First-principles data

Compound	Case	Functional	Remark	Segregation energy relative to a substitutional site in bulk Ir (negative = favorable segregation) [eV]
Cr segregant at the O-terminated Ir(111)/SiO2(0001) coincidence interface (SiO2 as α-quartz)	solute on an Ir site, 0.7 Å from the interface, 0.83 nm²/solute, 13:4 matched surface cells, rotated 13.9°, SiO2 strained by -0.4%/-0.4%	r2SCAN	not checked against measurements; an idealized interface, with no sites tried inside the SiO2; the partner has distorted	-1.42